Calculated properties

We ran DFT-r2SCAN on Ti$_{4}$GeB$_{4}$N [P6$_{3}$/mmc] and found that its formation enthalpy is -1.14 eV atom⁻¹.

We ran DFT-r2SCAN on TlCuCdS$_{2}$ (thallium copper cadmium sulfide) [I-4m2] and found that its formation enthalpy is -0.42 eV atom⁻¹.

We ran DFT-r2SCAN on TiWP2 [P-6m2] and found that its formation enthalpy is -0.86 eV atom⁻¹.

When Hg3Zn4Se7 [P63] is calculated with DFT-r2SCAN, the formation enthalpy is -0.58 eV atom⁻¹.

When Cs$_{7}$B$_{12}$H$_{12}$ [Pm-3] is calculated with DFT-r2SCAN, the formation enthalpy is -0.34 eV atom⁻¹.

When SiPCl [P3m1] is calculated with DFT-r2SCAN, the formation enthalpy is -0.68 eV atom⁻¹.

We ran DFT-r2SCAN on Mg$_{5}$SiO$_{4}$ [R-3m] and found that its formation enthalpy is -2.31 eV atom⁻¹.

We ran r²SCAN+rVV10 on Si$_{2}$B$_{6}$As [Ccce] and found that its formation enthalpy is -0.13 eV atom⁻¹.

When NaP$_{4}$N$_{7}$ [C2/c] is calculated with r²SCAN+rVV10, the formation enthalpy is -0.67 eV atom⁻¹.

We ran r²SCAN+rVV10 on tin(IV) sulfate (Sn(SO$_{4}$)$_{2}$) [P-3] and found that its formation enthalpy is -1.50 eV atom⁻¹. Experimentally, Sn(SO4)2 (phase not stated) has a formation enthalpy of -389.4 kcal/mol (298 K).

We ran r²SCAN+rVV10 on LiGaSb$_{2}$ (lithium gallium antimonide) [Pca2$_{1}$] and found that its formation enthalpy is -0.21 eV atom⁻¹.

When Mg2HgSe3 [P3m1] is calculated with DFT-r2SCAN, the formation enthalpy is -1.05 eV atom⁻¹.

When CsLa$_{2}$Ag$_{3}$Te$_{5}$ (cesium lanthanum silver telluride) [Cmcm] is calculated with r²SCAN+rVV10, the formation enthalpy is -1.13 eV atom⁻¹.

When hafnium carbodiimide (Hf(CN$_{2}$)$_{2}$) [C2/c] is calculated with r²SCAN+rVV10, the formation enthalpy is -0.62 eV atom⁻¹.

When La2O2Te5 [Cmcm] is calculated with rev-vdW-DF2, the formation enthalpy is -1.64 eV atom⁻¹.

We ran r²SCAN+U on MnPt$_{3}$O$_{4}$ (manganese platinum oxide) [Pm-3n] and found that its formation enthalpy is -0.81 eV atom⁻¹.

We ran r²SCAN+rVV10 on BaPdCu intermetallic [Pmmm] (spin-paired calculation) and found that its formation enthalpy is -0.28 eV atom⁻¹.

When Ga$_{3}$Mo$_{4}$Se$_{10}$S [P3] is calculated with r²SCAN+rVV10, the formation enthalpy is -0.74 eV atom⁻¹.

When xenotime yttrium orthophosphate is calculated with DFT-r2SCAN, the formation enthalpy is -3.30 eV atom⁻¹.

We ran r²SCAN+rVV10 on KB18N18(N3) [Pm] and found that its formation enthalpy is -1.27 eV atom⁻¹.

We ran r²SCAN+rVV10 on AgBS$_{2}$ [I-42d] and found that its formation enthalpy is -0.34 eV atom⁻¹.

When Cu$_{2}$TiTa$_{3}$O$_{11}$ (copper titanium tantalum oxide) [Cc] is calculated with r²SCAN+U, the formation enthalpy is -2.64 eV atom⁻¹.

When PdBe$_{2}$ intermetallic [P-62m] is calculated with DFT-r2SCAN, the formation enthalpy is -0.22 eV atom⁻¹.

We ran DFT-r2SCAN on La$_{2}$CoIrB$_{2}$ (lanthanum cobalt iridium boride) [P2$_{1}$] and found that its formation enthalpy is -0.56 eV atom⁻¹.